We ran EAM (force field) on Cu₂FePt in I4̄m2, No. 119 and found that its Hill shear modulus is 43.12 GPa, its Young's modulus (Voigt–Reuss–Hill average) is 118.4 GPa, its C11 is 185.1 GPa, its C12 is 121.7 GPa, its C13 is 154.0 GPa and its C33 is 183.6 GPa.
When As₂Ga₃N in Cmc2₁, No. 36 is calculated with DFT-PBEsol, the Hill shear modulus is 54.98 GPa, the Young's modulus (Voigt–Reuss–Hill average) is 138.3 GPa, the mixing energy relative to GaN and GaAs in the P63mc structure is 109.3 meV/atom, the isotropic Poisson ratio (VRH) is 0.258, the theoretical Vickers hardness (H_v, empirical model) is 8.302 GPa and the polycrystalline longitudinal elastic wave velocity v_l is 5.428 km s⁻¹.
When CoNi2B in P1 is calculated with PET-OMat-S (machine-learned potential), the Hill shear modulus is 72.55 GPa, the Young's modulus (Voigt–Reuss–Hill average) is 197.4 GPa, the Γ-point frequency of the computational cell's topmost phonon branch is 519.0 cm⁻¹, the isotropic Poisson ratio (VRH) is 0.361, the polycrystalline longitudinal elastic wave velocity v_l is 6.297 km s⁻¹ and the speed of sound (shear waves, polycrystal) is 2.939 km s⁻¹.
When ZrNb3Ta2Au4 in Amm2 is calculated with PET-MAD-S 1.6 (machine-learned potential), the Hill shear modulus is 53.35 GPa, the Young's modulus (Voigt–Reuss–Hill average) is 142.9 GPa, the Γ-point frequency of the computational cell's topmost phonon branch is 190.8 cm⁻¹, the mixing energy relative to Nb₂TaAu₂ and Zr₂TaAu₂ in the I4/mmm structure is -5.403 meV/atom, the isotropic Poisson ratio (VRH) is 0.339 and the polycrystalline longitudinal elastic wave velocity v_l is 3.965 km s⁻¹.
We ran DFT-r2SCAN on Co₅Ir₃RhTi₃ in P2/m, No. 10 and found that its Hill shear modulus is 139.9 GPa, its Young's modulus (Voigt–Reuss–Hill average) is 356.6 GPa, its mixing energy relative to Ti₃RhCo₈ and Ti₃RhIr₈ in the P2/m structure is 47.47 meV/atom, its isotropic Poisson ratio (VRH) is 0.275, its polycrystalline longitudinal elastic wave velocity v_l is 6.049 km s⁻¹ and its speed of sound (shear waves, polycrystal) is 3.371 km s⁻¹.
We ran Stillinger-Weber (force field) on CdHgSeTe₃Zn₂ in Pm, No. 6 and found that its Hill shear modulus is 21.48 GPa, its Young's modulus (Voigt–Reuss–Hill average) is 56.63 GPa, its Γ-point frequency of the computational cell's topmost phonon branch is 289.6 cm⁻¹, its mixing energy relative to CdHgZn₂Te₄ and CdHgZn₂Se₄ in the Pm structure is -8.538 meV/atom, its isotropic Poisson ratio (VRH) is 0.318 and its polycrystalline longitudinal elastic wave velocity v_l is 3.555 km s⁻¹.
We ran DFT-PBEsol on Mg2Hg3Zn2Te7 in Cm and found that its Hill shear modulus is 15.21 GPa, its Young's modulus (Voigt–Reuss–Hill average) is 40.70 GPa and its isotropic Poisson ratio (VRH) is 0.338.
We ran EAM (force field) on Co₂Ni₄Zr in I4/mmm, No. 139 and found that its Hill shear modulus is 51.04 GPa, its Young's modulus (Voigt–Reuss–Hill average) is 138.7 GPa, its C11 is 224.8 GPa, its C12 is 170.7 GPa, its C13 is 97.43 GPa and its C33 is 294.3 GPa.
We ran SevenNet-l3i5 (machine-learned potential) on CoHfInIr in F4̄3m, No. 216 and found that its Hill shear modulus is 27.01 GPa, its Young's modulus (Voigt–Reuss–Hill average) is 77.13 GPa, its C11 is 189.4 GPa, its C12 is 171.9 GPa, its C44 is 54.82 GPa and its isotropic Poisson ratio (VRH) is 0.428.
We ran rigid-ion Morse (force field) on O₆SnSr₂Zr in P2₁/c, No. 14 and found that its Hill shear modulus is 85.33 GPa, its Young's modulus (Voigt–Reuss–Hill average) is 215.7 GPa, its isotropic Poisson ratio (VRH) is 0.264, its polycrystalline longitudinal elastic wave velocity v_l is 6.755 km s⁻¹, its speed of sound (shear waves, polycrystal) is 3.825 km s⁻¹ and its θ_D from the mean sound velocity is 529.2 K.
We ran PET-OMAD-S (machine-learned potential) on Cs2CaSe2 in Ibam and found that its Hill shear modulus is 5.48 GPa, its Young's modulus (Voigt–Reuss–Hill average) is 14.85 GPa, its isotropic Poisson ratio (VRH) is 0.355, its polycrystalline longitudinal elastic wave velocity v_l is 2.529 km s⁻¹, its speed of sound (shear waves, polycrystal) is 1.200 km s⁻¹ and its θ_D from the mean sound velocity is 117.1 K.
We ran SevenNet-l3i5 (machine-learned potential) on SrNi2Ga2 in P4/nmm and found that its Hill shear modulus is 16.85 GPa, its Young's modulus (Voigt–Reuss–Hill average) is 47.27 GPa, its C11 is 110.5 GPa, its C12 is 51.89 GPa, its C13 is 76.04 GPa and its C33 is 111.0 GPa.
When Cu₂Se₂SiTe₂Zn in C2, No. 5 is calculated with MACE-MPA-0 (machine-learned potential), the Hill shear modulus is 21.79 GPa, the Young's modulus (Voigt–Reuss–Hill average) is 57.61 GPa and the isotropic Poisson ratio (VRH) is 0.322.
When IrScSn in P6̄2m, No. 189 is calculated with PET-MAD-S 1.6 (machine-learned potential), the Hill shear modulus is 58.25 GPa, the Young's modulus (Voigt–Reuss–Hill average) is 151.5 GPa, the C11 is 239.9 GPa, the C12 is 107.7 GPa, the C13 is 103.7 GPa and the C33 is 118.7 GPa.
We ran PET-MAD-S 1.6 (machine-learned potential) on AsIn₂N₈PZn₄ in Pm, No. 6 and found that its Hill shear modulus is 81.13 GPa, its Young's modulus (Voigt–Reuss–Hill average) is 209.4 GPa, its Γ-point frequency of the computational cell's topmost phonon branch is 858.7 cm⁻¹, its mixing energy relative to Zn₂InPN₄ and Zn₂InAsN₄ in the Pmn21 structure is 4.101 meV/atom, its isotropic Poisson ratio (VRH) is 0.291 and its polycrystalline longitudinal elastic wave velocity v_l is 6.675 km s⁻¹.
We ran DFT-PBEsol on Au₃Na₂RbSb₂ in R3̄m, No. 166 and found that its Hill shear modulus is 15.48 GPa, its Young's modulus (Voigt–Reuss–Hill average) is 39.25 GPa, its C11 is 48.60 GPa, its C12 is 23.03 GPa, its C13 is 18.48 GPa and its C33 is 39.06 GPa.
When ScRhCoSi2 in I-4m2 is calculated with PET-OMat-S (machine-learned potential), the Hill shear modulus is 75.62 GPa, the Young's modulus (Voigt–Reuss–Hill average) is 195.3 GPa, the C11 is 238.5 GPa, the C12 is 116.0 GPa, the C13 is 106.5 GPa and the C33 is 271.5 GPa.
We ran PET-OMat-S (machine-learned potential) on CoCu₁₀Ni₅ in Cmmm, No. 65 and found that its Hill shear modulus is 62.51 GPa, its Young's modulus (Voigt–Reuss–Hill average) is 166.5 GPa, its Γ-point frequency of the computational cell's topmost phonon branch is 272.1 cm⁻¹, its mixing energy relative to Ni₃Cu₅ and Co₃Cu₅ in the Fmmm structure is 10.47 meV/atom, its isotropic Poisson ratio (VRH) is 0.332 and its polycrystalline longitudinal elastic wave velocity v_l is 5.247 km s⁻¹.
When AgZnPSO3 in P1 is calculated with SevenNet-l3i5 (machine-learned potential), the Hill shear modulus is 15.47 GPa, the Young's modulus (Voigt–Reuss–Hill average) is 41.71 GPa, the Γ-point frequency of the computational cell's topmost phonon branch is 1005 cm⁻¹, the mixing energy relative to AgZnPO₄ and AgZnPS₄ in the I4̄ structure is -16.72 meV/atom, the isotropic Poisson ratio (VRH) is 0.348 and the polycrystalline longitudinal elastic wave velocity v_l is 4.053 km s⁻¹.
When GaMg₂Ru in P6₃/mmc, No. 194 is calculated with PET-OMAD-S (machine-learned potential), the Hill shear modulus is 38.23 GPa, the Young's modulus (Voigt–Reuss–Hill average) is 100.3 GPa, the C11 is 162.4 GPa, the C12 is 95.93 GPa, the C13 is 53.78 GPa and the C33 is 107.5 GPa.
We ran PET-OMat-S (machine-learned potential) on K₃Li₂Na₂RbTe₄ in Fmm2, No. 42 and found that its Hill shear modulus is 9.46 GPa, its Young's modulus (Voigt–Reuss–Hill average) is 24.02 GPa, its Γ-point frequency of the computational cell's topmost phonon branch is 255.8 cm⁻¹, its mixing energy relative to K₂NaLiTe₂ and Rb₂NaLiTe₂ in the P4̄m2 structure is 2.111 meV/atom, its isotropic Poisson ratio (VRH) is 0.270 and its polycrystalline longitudinal elastic wave velocity v_l is 3.091 km s⁻¹.
We ran DFT-PBEsol on In3Bi3Te5Se in Cm and found that its Hill shear modulus is 14.84 GPa, its Young's modulus (Voigt–Reuss–Hill average) is 38.54 GPa, its Γ-point frequency of the computational cell's topmost phonon branch is 122.2 cm⁻¹, its mixing energy relative to InBiTe₂ and InBiSe₂ in the R3m structure is 7.479 meV/atom, its isotropic Poisson ratio (VRH) is 0.299 and its polycrystalline longitudinal elastic wave velocity v_l is 2.672 km s⁻¹.
We ran MACE-MPA-0 (machine-learned potential) on titanium orthosilicate in I4₁md, No. 109 and found that its Hill shear modulus is 140.8 GPa, its Young's modulus (Voigt–Reuss–Hill average) is 354.3 GPa, its Γ-point frequency of the computational cell's topmost phonon branch is 859.2 cm⁻¹, its isotropic Poisson ratio (VRH) is 0.258, its polycrystalline longitudinal elastic wave velocity v_l is 10.19 km s⁻¹ and its speed of sound (shear waves, polycrystal) is 5.819 km s⁻¹.
We ran PET-OMat-S (machine-learned potential) on CoFe₄Mn₂NiPd₄ in Pmm2, No. 25 and found that its Hill shear modulus is 50.30 GPa, its Young's modulus (Voigt–Reuss–Hill average) is 131.5 GPa, its Γ-point frequency of the computational cell's topmost phonon branch is 245.8 cm⁻¹, its mixing energy relative to Mn₂Fe₄CoNi₅ and Mn₂Fe₄CoPd₅ in the Pmm2 structure is 14.47 meV/atom, its isotropic Poisson ratio (VRH) is 0.307 and its polycrystalline longitudinal elastic wave velocity v_l is 4.468 km s⁻¹.
When As₄NiPdSr₂ in Amm2, No. 38 is calculated with SevenNet-l3i5 (machine-learned potential), the Hill shear modulus is 19.11 GPa, the Young's modulus (Voigt–Reuss–Hill average) is 52.56 GPa, the isotropic Poisson ratio (VRH) is 0.376, the polycrystalline longitudinal elastic wave velocity v_l is 3.921 km s⁻¹, the speed of sound (shear waves, polycrystal) is 1.750 km s⁻¹ and the θ_D from the mean sound velocity is 212.1 K.
We ran DFT-r2SCAN on AlGaS₂Se₂Zn in P222, No. 16 and found that its Hill shear modulus is 32.06 GPa, its Young's modulus (Voigt–Reuss–Hill average) is 80.61 GPa, its isotropic Poisson ratio (VRH) is 0.257, its polycrystalline longitudinal elastic wave velocity v_l is 4.892 km s⁻¹, its speed of sound (shear waves, polycrystal) is 2.797 km s⁻¹ and its θ_D from the mean sound velocity is 329.1 K.
When F₆GaY in Fm3̄m, No. 225 is calculated with DFT-PBEsol, the Hill shear modulus is 39.27 GPa, the Young's modulus (Voigt–Reuss–Hill average) is 103.5 GPa, the C11 is 238.0 GPa, the C12 is 22.97 GPa and the C44 is 16.85 GPa.
When Ag₄S₆SeTeTl₄ in P1, No. 1 is calculated with PET-MAD-S 1.6 (machine-learned potential), the Hill shear modulus is 12.26 GPa, the Young's modulus (Voigt–Reuss–Hill average) is 33.89 GPa, the Γ-point frequency of the computational cell's topmost phonon branch is 282.3 cm⁻¹, the mixing energy relative to Ag₂Tl₂S₃Se and Ag₂Tl₂S₃Te in the C2 structure is 1.266 meV/atom, the isotropic Poisson ratio (VRH) is 0.382 and the polycrystalline longitudinal elastic wave velocity v_l is 3.186 km s⁻¹.
When AgAuBr₆Cs₈ in Immm, No. 71 is calculated with MACE-MPA-0 (machine-learned potential), the Hill shear modulus is 3.54 GPa, the Young's modulus (Voigt–Reuss–Hill average) is 9.17 GPa, the Γ-point frequency of the computational cell's topmost phonon branch is 76.82 cm⁻¹, the mixing energy relative to Cs₄AuBr₃ and Cs₄AgBr₃ in the Cmmm structure is 0.764 meV/atom, the isotropic Poisson ratio (VRH) is 0.297 and the polycrystalline longitudinal elastic wave velocity v_l is 1.794 km s⁻¹.
We ran PET-MAD-S 1.6 (machine-learned potential) on Nb₂PbSn₃ in Fdd2, No. 43 and found that its Hill shear modulus is 48.64 GPa, its Young's modulus (Voigt–Reuss–Hill average) is 123.6 GPa, its Γ-point frequency of the computational cell's topmost phonon branch is 236.1 cm⁻¹, its mixing energy relative to NbSn₂ and NbPb₂ in the Fddd structure is 5.277 meV/atom, its isotropic Poisson ratio (VRH) is 0.271 and its polycrystalline longitudinal elastic wave velocity v_l is 4.133 km s⁻¹.
When BC₂W₂ in Imm2, No. 44 is calculated with PET-MAD-S 1.6 (machine-learned potential), the Hill shear modulus is 135.3 GPa, the Young's modulus (Voigt–Reuss–Hill average) is 358.2 GPa, the Γ-point frequency of the computational cell's topmost phonon branch is 874.7 cm⁻¹, the isotropic Poisson ratio (VRH) is 0.324, the polycrystalline longitudinal elastic wave velocity v_l is 5.999 km s⁻¹ and the speed of sound (shear waves, polycrystal) is 3.063 km s⁻¹.
When Ga2AlAs2Sb in Imm2 is calculated with DFT-r2SCAN, the Hill shear modulus is 41.33 GPa, the Young's modulus (Voigt–Reuss–Hill average) is 102.5 GPa, the isotropic Poisson ratio (VRH) is 0.239, the polycrystalline longitudinal elastic wave velocity v_l is 4.967 km s⁻¹, the speed of sound (shear waves, polycrystal) is 2.908 km s⁻¹ and the θ_D from the mean sound velocity is 329.2 K.